DFT results

Within PBEsol+SOC, NdPd2Sn2 [#139] (-3% axial strain along [100] at fixed cross-section) (remark: doubtful) is found to have a D(E) averaged from about 0.2 eV below to about 0.2 eV above EF of 1.932 states/eV per atom.
La4O3 [#139] (ε_biax = +0.5% in the (001) plane) was studied in MN15-L, where its D(E) averaged from about 0.2 eV below to about 0.2 eV above EF equals 0.645 states/eV per atom.
Within MS2, AgCuCl6 [#148] (at p = 4.5 GPa) is found to have a D(E) averaged from about 0.2 eV below to about 0.2 eV above EF of 0.714 states/eV per atom.
Within DFT-LDA, Pt2Se3 [#166] is found to have a D(E) averaged from about 0.2 eV below to about 0.2 eV above EF of 0.268 states/eV per atom.
Within SCAN, Ir7Zn [#225] (remark: doubtful) is found to have a D(E) averaged from about 0.2 eV below to about 0.2 eV above EF of 0.734 states/eV per atom.
NbZn2In [#123] (lattice fixed to that of NbZn2Al) was studied in optB88-vdW, where its D(E) averaged from about 0.2 eV below to about 0.2 eV above EF equals 0.215 states/eV per atom and its mean Fermi speed equals 7.266 10⁵ m/s.
Within GGA-PBEsol, SnFe3 [#221] is found to have a D(E) averaged from about 0.2 eV below to about 0.2 eV above EF of 0.897 states/eV per atom, a mean Fermi speed of 2.395 10⁵ m/s, a spin polarization near the Fermi level of -51.31 %, a VRH shear modulus G of 69.52 GPa, a VRH Young's modulus of 183.9 GPa and an elastic stiffness coefficient c11 of 221.0 GPa.
PbGe3C2 [#156] (ε_biax = -2.25% in the (11-20) plane) was studied in r2SCAN meta-GGA, where its D(E) averaged from about 0.2 eV below to about 0.2 eV above EF equals 0.106 states/eV per atom, its energy relative to the unstrained structure equals 12.28 meV per atom and its mean in-plane normal stress in the tension-positive convention equals -4.839 GPa.
NbWMoSe6 [#156] was studied in HSE06 hybrid DFT, where its D(E) averaged from about 0.2 eV below to about 0.2 eV above EF equals 0.201 states/eV per atom.
Within AM05, Hf2CrMoN2 [#38] is found to have a D(E) averaged from about 0.2 eV below to about 0.2 eV above EF of 0.764 states/eV per atom and a maximum spin magnetic moment on a single atom of 1.671 Bohr magnetons.
Fe2Pt [#12] was studied in MGGAC, where its D(E) averaged from about 0.2 eV below to about 0.2 eV above EF equals 0.641 states/eV per atom, its spin polarization near the Fermi level equals -58.73 % and its maximum spin magnetic moment on a single atom equals 3.109 Bohr magnetons.
Within GGA-PBEsol, MoFe2Ni5 [#139] (remark: doubtful) is found to have a D(E) averaged from about 0.2 eV below to about 0.2 eV above EF of 1.005 states/eV per atom, a spin polarization near the Fermi level of -53.22 %, a VRH shear modulus G of 102.2 GPa, a VRH Young's modulus of 266.9 GPa, an elastic stiffness coefficient c11 of 387.3 GPa and an elastic stiffness coefficient c12 of 111.0 GPa.